Simulation summary

gas-phase dissociation BMe2(Me-amd)⁺ → BMe2⁺ + Me-amd, Me-amd: N,N'-dimethylacetamidinato; ωB97M-V//ωB97X-D3(BJ) (remark: not checked against measurements); energy of dissociation at 0 K 3.35 eV
gas-phase Cl⁻ elimination from SnCl4(PH3)⁻ (a complex of weakly interacting fragments) to form SnCl3(PH3); ωB97M-V//ωB97X-D3(BJ) (remark: not checked against measurements); energy of dissociation at 0 K 2.41 eV
the gas-phase dissociation NbCl4(OiPr)⁺ → NbCl4⁺ + OiPr; ωB97M-V//ωB97X-D3(BJ) (remark: not checked against measurements; the ion is at best metastable); energy of dissociation at 0 K 1.66 eV
gas-phase dissociation VCpF⁺ → VCp⁺ + F; ωB97M-V//ωB97X-D3(BJ) (remark: not checked against measurements); energy of dissociation at 0 K 4.97 eV
gas-phase dissociation Pt(CO)2(NCMe)⁺ (rearranged) → Pt(CO)2 + MeCN⁺, NCMe: acetonitrile; ωB97M-V//ωB97X-D3(BJ) (remark: not checked against measurements); energy of dissociation at 0 K 5.13 eV
the gas-phase dissociation TaCl4(SMe)⁺ → TaCl4 + SMe⁺ (rearranged); ωB97M-V//ωB97X-D3(BJ) (remark: not checked against measurements); energy of dissociation at 0 K 1.69 eV
gas-phase dissociation PtMe2(PMe3)⁻ → PtMe(PMe3)⁻ + CH3; ωB97M-V//ωB97X-D3(BJ) (remark: not checked against measurements); energy of dissociation at 0 K 1.18 eV
gas-phase dissociation Y(SMe)3⁺ → Y(SMe)2 + SMe⁺ (rearranged); ωB97M-V//ωB97X-D3(BJ) (remark: not checked against measurements); energy of dissociation at 0 K 3.72 eV
gas-phase dissociation ZnH(SMe)⁺ → ZnH + SMe⁺ (rearranged); ωB97M-V//ωB97X-D3(BJ) (remark: not checked against measurements); energy of dissociation at 0 K 2.46 eV
gas-phase dissociation Hf(NMe2)2(OH)⁺ → Hf(NMe2)(OH) + NMe2⁺ (rearranged); ωB97M-V//ωB97X-D3(BJ) (remark: not checked against measurements); energy of dissociation at 0 K 3.84 eV
the gas-phase dissociation Sn(Me-amd)2⁺ → Sn(Me-amd)⁺ + Me-amd, Me-amd: N,N'-dimethylacetamidinato; ωB97M-V//ωB97X-D3(BJ) (remark: not checked against measurements); energy of dissociation at 0 K 2.10 eV
gas-phase dissociation CoCp(chd)⁺ → CoCp⁺ + chd, chd: 1,3-cyclohexadiene; ωB97M-V//ωB97X-D3(BJ) (remark: not checked against measurements; the double hybrid and the other functionals disagree); energy of dissociation at 0 K 2.71 eV
the gas-phase dissociation NbF5(OMe2)⁺ (in loosely held pieces) → NbF4(OMe2) + F⁺; ωB97M-V//ωB97X-D3(BJ) (remark: not checked against measurements); energy of dissociation at 0 K 12.35 eV
gas-phase dissociation Mg(EtCp)F⁻ → MgF + EtCp⁻; ωB97M-V//ωB97X-D3(BJ) (remark: not checked against measurements); energy of dissociation at 0 K 1.93 eV
gas-phase dissociation Si(OMe)3(dmae)⁺ → Si(OMe)2(dmae)⁺ + OCH3, dmae: 2-dimethylaminoethoxo; ωB97M-V//ωB97X-D3(BJ) (remark: not checked against measurements); energy of dissociation at 0 K 1.64 eV
the gas-phase dissociation BH(tBu)2⁻ → BH(tBu)⁻ + tBu; ωB97M-V//ωB97X-D3(BJ) (remark: not checked against measurements; a ground state's spin is unsure; more diffuse functions might bind the anion more; the ion is at best metastable); energy of dissociation at 0 K 3.41 eV
gas-phase dissociation LaH(NEtMe)2⁻ → LaH(NEtMe)⁻ + NEtMe; ωB97M-V//ωB97X-D3(BJ) (remark: not checked against measurements); energy of dissociation at 0 K 3.26 eV
gas-phase dissociation SeH(hmds)⁺ → SeH + hmds⁺ (rearranged), hmds: bis(trimethylsilyl)amido; ωB97M-V//ωB97X-D3(BJ) (remark: not checked against measurements); energy of dissociation at 0 K 0.73 eV
gas-phase dissociation SiCl2(NMe2)2⁺ → SiCl2(NMe2) + NMe2⁺ (rearranged); ωB97M-V//ωB97X-D3(BJ) (remark: not checked against measurements); energy of dissociation at 0 K 1.91 eV
gas-phase dissociation NbF4(OtBu)⁺ (in loosely held pieces) → NbF3(OtBu)⁺ + F; ωB97M-V//ωB97X-D3(BJ) (remark: not checked against measurements); energy of dissociation at 0 K 2.60 eV
gas-phase dissociation Mg(OH)(acac)⁺ → Mg(acac) + OH⁺, acac: acetylacetonato; ωB97M-V//ωB97X-D3(BJ) (remark: not checked against measurements); energy of dissociation at 0 K 9.44 eV
the gas-phase dissociation SnH(NMe2)2⁺ → SnH(NMe2) + NMe2⁺ (rearranged); ωB97M-V//ωB97X-D3(BJ) (remark: not checked against measurements); energy of dissociation at 0 K 0.40 eV
gas-phase dissociation BCpMe2⁻ → BCpMe + CH3⁻; ωB97M-V//ωB97X-D3(BJ) (remark: not checked against measurements); energy of dissociation at 0 K 4.07 eV
gas-phase dissociation CoCp(C2Me2)⁺ → Co(C2Me2)⁺ + Cp, C2Me2: 2-butyne; ωB97M-V//ωB97X-D3(BJ) (remark: not checked against measurements); energy of dissociation at 0 K 3.19 eV
the gas-phase dissociation Rh(NH3)⁻ (in loosely held pieces) → Rh⁻ + NH3; ωB97M-V//ωB97X-D3(BJ) (remark: not checked against measurements; an atom's spin-orbit lowering may be too small); energy of dissociation at 0 K 0.22 eV
gas-phase dissociation LaH(NMe2)2⁻ → La(NMe2)2 + H⁻; ωB97M-V//ωB97X-D3(BJ) (remark: not checked against measurements); energy of dissociation at 0 K 2.54 eV
the gas-phase dissociation SbCl2(OiPr)⁻ → SbCl2 + OiPr⁻; ωB97M-V//ωB97X-D3(BJ) (remark: not checked against measurements); energy of dissociation at 0 K 2.93 eV
gas-phase dissociation RhCp(vtms)(CO)⁻ → Rh(vtms)(CO) + Cp⁻, vtms: vinyltrimethylsilane; ωB97M-V//ωB97X-D3(BJ) (remark: not checked against measurements); energy of dissociation at 0 K 1.99 eV
the gas-phase dissociation NbCl4(OiPr)⁻ → NbCl4⁻ + OiPr; ωB97M-V//ωB97X-D3(BJ) (remark: not checked against measurements); energy of dissociation at 0 K 3.53 eV
the gas-phase dissociation NbCl5(C2H4)⁺ (rearranged) → NbCl4(C2H4)⁺ + Cl; ωB97M-V//ωB97X-D3(BJ) (remark: not checked against measurements); energy of dissociation at 0 K 1.23 eV
gas-phase dissociation Zr(NHtBu)(OMe)3⁻ → Zr(NHtBu)(OMe)2⁻ + OCH3; ωB97M-V//ωB97X-D3(BJ) (remark: not checked against measurements; the ion is at best metastable); energy of dissociation at 0 K 4.12 eV
the gas-phase dissociation CrCp(CO)(NO)⁺ → Cr(CO)(NO)⁺ + Cp; ωB97M-V//ωB97X-D3(BJ) (remark: not checked against measurements; a ground state's spin is unsure; spin-contaminated); energy of dissociation at 0 K 3.43 eV